Calculated properties

Q: What does optB86b-vdW give for a parallel bilayer of H-WTe2 on ZrS2 in AbC AbA stacking (stacking sequence read from the bottom up, capital letters denote anions, lattice-matched by strain) (remark: not checked against measurements; rough, as the gap is nearly or fully closed)?
A: The electrostatic potential step (vacuum above minus below) is 635.0 mV, the interlayer shear mode of rigid layers is 19.3 cm-1 and the interlayer breathing mode of rigid layers is 33.2 cm-1.

Q: What does r2SCAN meta-GGA give for In on Hf's site near the interface of amorphous HfO2 on amorphous InGaZnO4 (1.5 Å into the amorphous HfO2 from interface 1, at a site bonded to 6 O, Fermi level at the VBM of amorphous InGaZnO4, against tetragonal In and hcp Hf) (remark: one site in one model; not checked against measurements)?
A: The formation energy (charge 0) is 7.51 eV and the formation energy (charge -1) is 8.00 eV.

Q: What does RPBE on r²SCAN geometries give for diffusion of interstitial osmium in IrSi [Pnma] (lattice parameters b < a < c) (remark: not checked against measurements)?
A: The migration barrier (along [010]) is 2.07 eV, the migration barrier (within the (001) plane) is 2.40 eV, the migration barrier (in all three dimensions) is 2.45 eV and the solution energy at the highest saddle (against bulk Os) is 4.64 eV.

Task: estimate the HSE06 hybrid DFT result for Al on Hf's site next to interstitial Cu in monoclinic HfO2 [P21/c] (in its lowest form at each charge) (remark: the supercell may bias an open shell's anisotropy; not checked against measurements).
Answer: transition level above the valence band top at a hydrostatic volume change of -1.5% (+2/+1) 0.901 eV, transition level above the valence band top at a hydrostatic volume change of +1.5% (+2/+1) 0.937 eV, transition level above the valence band top at -2% biaxial strain in the (001) plane (+2/+1) 0.911 eV, transition level above the valence band top at +2% biaxial strain in the (001) plane (+2/+1) 0.943 eV, transition level above the valence band top at -1% strain under uniaxial stress along [100] (+2/+1) 0.901 eV and transition level above the valence band top at +1% strain under uniaxial stress along [100] (+2/+1) 0.920 eV

Task: estimate the r²SCAN+rVV10 result for the band of the O-H stretch of hydrogen-bonded OH bonded to Si (the higher in wavenumber of 2 such; one mode per cell) at the reacting site after the step O-SiMe3* + SiH(NMe2)3 → O-SiH(NMe2)2* + SiMe3(NMe2) (earlier: SiMe3(NMe2) binds at O-H and loses NMe2 as HNMe2) on low-cristobalite SiO₂(101) (single-silanol coverage: 4.9 nm⁻²) (1.6 nm² surface cell) (remark: such values missed their lab check in r2SCAN+rVV10; the product may have lower forms; rough for a hydrogen-bonded group).
Answer: anharmonic wavenumber (Morse estimate) 3331 cm-1

Q: What does PBEsol on HSE06 geometries give for Mo on Si's site in 3C-SiC [F-43m] (3C polytype, charge 0, spin 1, about Td symmetry, nucleus: C with 4 Si at 1.89 Å, 3.62 Å from the atom with the most spin, mean of 12 alike)?
A: The isotropic ¹³C hyperfine coupling a is 0.05 MHz, the axial ¹³C hyperfine coupling b (A∥ = a + 2b) is 0.36 MHz and the net spin on the atom (in its Voronoi cell) is 0.002 electrons.

Q: What does RPBE//r²SCAN+rVV10 give for the reaction HCl(g) → Cl(surface) + 1/2 H2(g) on initially bare diamond(100), with symmetric dimers (2×1), after adsorbing 7.9 Cl per nm² (1.01 nm² cell) (remark: r2SCAN+rVV10 missed its lab check on metals; r2SCAN+rVV10's magnetism here may be an artefact)?
A: The mean reaction energy (from zero up to this coverage) is -0.62 eV.

Task: estimate the LDA on PBEsol geometries result for random substitution of scandium by argon in Al₃Sc [Pm3̄m] (Sc-site fraction 12%, overall site fraction 2.9/100).
Answer: density of states at the Fermi level 0.34 states/(eV atom)

Q: What does RPBE on rescaled r²SCAN geometries give for interstitial B in Ta2C [P-3m1] (another low site, B takes a site of C and pushes that atom out, B next to 6 Ta and 1 C, host C displaced off the lattice sites, 0.11 Å from the nearest ideal C site) (remark: not checked against measurements)?
A: The relative energy (above r2SCAN's most stable site, which has B next to 6 Ta and 2 C; without zero-point energy) is 0.09 eV.

Q: What does rev-vdW-DF2//r²SCAN+rVV10 give for the reaction O-H* + (O)2Ta(NMe2)3* → (O)3Ta(NMe2)2* + HNMe2 (later ligand exchange; following O-H* + Ta(NMe2)5 → O-Ta(NMe2)4* + HNMe2 and then O-H* + O-Ta(NMe2)4* → (O)2Ta(NMe2)3* + HNMe2; the grafted Ta is bonded to two O and one OH of the surface) on hydroxylated α-Al₂O₃(0001), with 15.3 bridging OH per nm² (cell area 1.37 nm²) (remark: r2SCAN+rVV10 missed its lab check on barriers)?
A: The activation barrier is 0.35 eV and the reverse barrier (from the adsorbed products) is 0.01 eV.

Q: What does DFT (PBEsol) give for the band of the symmetric Si-C stretch of CH3 bonded to Si (mixed with the antisymmetric Al-N stretch of N bonded to three Al and Si; the lower in wavenumber of 2 such; one mode per cell) at the reacting site after the step SiMe3(NMe2) → SiMe3* + NMe2* on bare AlN(10-10) (0.9 nm² cell) (remark: the product may have lower forms)?
A: The harmonic wavenumber is 631 cm-1.

Task: estimate the RPBE on r²SCAN geometries result for palladium in place of an copper atom in amorphous Cu₅₀Zr₅₀ (averaged over sites) (remark: the same calculation in r2SCAN missed its lab check; a learned potential made the glass; some hops end in hardly any well; sites were chosen for an easy hop of the host's atom).
Answer: activation energy of the vacancy hop relative to Cu's own (barrier difference less binding) -0.18 eV

Task: estimate the r2SCAN meta-GGA result for a Zn atom (bonded to 4 O; 3.84 Å from the defect) at interstitial H (charge -1; as H on metal; nearest metals Zn at 1.7 Å, Ga at 1.7 Å, Zn at 2.5 Å, Zn at 2.9 Å and Zn at 3.1 Å) in amorphous In-Ga-Zn-O (In:Ga:Zn = 1:3:6) (remark: such values missed their lab check; a learned potential made the glass; usually not the lowest form at this charge; the sign means little, as η is near 1).
Answer: quadrupole coupling C_Q of ⁶⁷Zn 18.1 MHz and field-gradient asymmetry η 0.98

Task: estimate the RPBE ΔSCF on r²SCAN+rVV10 geometries result for a surface Ni atom (bonded to H and 5 Si, and to Si of the adsorbate; 0.2 Å above the adsorbate-free surface's top heavy atom) beside intact adsorbed SiH3(NEt2) on bare NiSi(010), in the setting Pnma, whose b is the shortest axis (coverage 0.89 per nm²) (remark: its lab check passed, but had no case like this; the thin slab distorts; the surface is metastable, as it has a lower form; its calibration, in a metal, may not carry over).
Answer: core-level Ni 2p3/2 binding energy (from the Fermi level, calibrated to one measured line) 853.26 eV

Task: estimate the r²SCAN+rVV10 result for the etch step (*N)3SiF + CF4(g) → (*N)2SiF2 + *N(CF3) (CF4 breaking the Si-N back bond) on amorphous Si₃N₄ surface with 4.3 F/nm² and 4.3 NH/nm² (at the Si atom initially bonded to one F (1.58 Å) and three N (1.73, 1.77, 1.80 Å), 1.73 Å bond cleaved, 1.16 nm² surface cell) (remark: one patch of a glass that a learned potential made; one site of one small amorphous model; the surface is metastable, as it has a lower form).
Answer: highest occupied level of the slab (before the step, relative to vacuum) -6.24 eV and lowest unoccupied level of the slab (before the step, relative to vacuum) -2.20 eV

Task: estimate the PBEsol on HSE06 geometries result for an O vacancy (charge +2; 5.2 Å into the amorphous Al2O3 from the interface; nearest its centre are O at 1.6 Å, Al at 2.0 Å and Al at 2.1 Å) in a stack of bilayer of a-Al₂O₃ on top of a-In₃GaZn₂O₈ (remark: atoms' shifts narrowly missed their lab check; one small model of the interface; includes a wider rearrangement of the stack).
Answer: initial-state O 1s binding-energy shift caused by the defect (one atom 1.6 Å from the defect's centre) 0.80 eV, initial-state Al 2p binding-energy shift caused by the defect (one atom 2.0 Å from the defect's centre) 0.47 eV, initial-state Al 2p binding-energy shift caused by the defect (one atom 2.1 Å from the defect's centre, the lower in value of 2 sorts there) 0.63 eV, initial-state Al 2p binding-energy shift caused by the defect (one atom 2.1 Å from the defect's centre, the higher in value of 2 sorts there) 0.73 eV, initial-state O 1s binding-energy shift caused by the defect (one atom 2.1 Å from the defect's centre) 1.10 eV and initial-state O 1s binding-energy shift caused by the defect (one atom 2.2 Å from the defect's centre) 1.09 eV

Q: What does PBEsol on r²SCAN geometries give for hafnium diffusion by exchange with a vacancy in Mo₃Si [Pm3̄n] (substitutional on the Mo site, paired with V_Mo) (remark: not checked against measurements)?
A: The solute-vacancy binding energy (positive if they attract) is 0.52 eV.

Q: What does PBE0-D3(BJ)/SMD//B3LYP-D4 give for the aqueous cleavage of the Y-O bond of Y(OH)2(H2O)-OSi(OH)3 (a cluster model of a silicate of Y) by HF with H3O⁺ (3 further explicit waters, etchant at 1 mol/L, its parts already together, a path on which the metal first binds the new group) (remark: this method missed its lab check; includes the metal's uptake of water; the metal may hold too few waters; forms with a further bridge, which can be much lower, were left out)?
A: The Gibbs energy of the intermediate relative to the separated reactants (with the bond whole and a new group other than water on the metal, 25 °C) is -156.1 kJ/mol and the Gibbs energy of the second transition state relative to the separated reactants (Y-O breaks, 25 °C) is -112.8 kJ/mol.

Q: What does r2SCAN meta-GGA give for diffusion of interstitial zinc in B₂Zr [P6/mmm]?
A: The Bader charge of Zn (at the transition state) is -0.09 e, the magnetic moment of Zn (at the transition state) is 0 μB, the relaxation volume (at the transition state) is 19.1 Å³, the shortest Zn-B distance (at the transition state) is 1.98 Å and the shortest Zn-Zr distance (at the transition state) is 2.20 Å.

Q: What does binary-encounter-Bethe (BEB) theory on Hartree-Fock orbitals with an ωB97M-V threshold give for gaseous Mg(OH)(hfac) (name: (hexafluoroacetylacetonato)(hydroxo)magnesium) (remark: not checked against measurements)?
A: The electron energy at the peak of the ionization cross section is 108 eV.

Q: What does DD-r²SCAN + one-dimensional multiphonon theory with HSE06 coupling give for V_As-C_As in zinc-blende AsGa [F4̄3m] (spin-polarized, total moment 0 μB at charge state 0 and 1 μB at charge state -1, not the lowest-energy structure but a metastable one at charge state 0) (remark: one charge is never the lowest (negative U); such values missed their lab check badly, and real capture can be far faster)?
A: The direct multiphonon capture cross-section at 300 K (electron capture at charge 0) is 1.6e-15 cm².

Task: estimate the HSE06 hybrid DFT result for C on Si's site near the interface of SiO2 on Si(001) (model 3) (d_int = 3.6 Å (in Si, from interface #1)) (remark: one site in one model; shallow levels aren't counted).
Answer: stable charge across the gap of Si 0.00 e

Task: estimate the r2SCAN meta-GGA result for O-site N in amorphous Ga-Zn mixed oxide ([Ga]:[Zn] = 1:5) (on the site of a host O formerly bound to Zn (1.85 Å), Zn (1.94 Å), Zn (2.02 Å) and Zn (2.44 Å)) (remark: a learned potential made the glass; not checked against measurements, and a related check on crystals missed; a single hole may be bound too weakly; one site in one model; includes a lasting rearrangement of the glass).
Answer: transition level below conduction band (+1/0) 0.62 eV and transition level above valence band (+1/0) 0.72 eV

Task: estimate the optB86b-vdW on r²SCAN geometries result for potassium diffusion by exchange with a vacancy in MoSi₂ [I4/mmm] (substitutional on the Si site, paired with V_Si) (remark: the same calculation in r2SCAN missed its lab check; may not be converged with the cell's size).
Answer: activation energy of diffusion at a fixed vacancy concentration 0.27 eV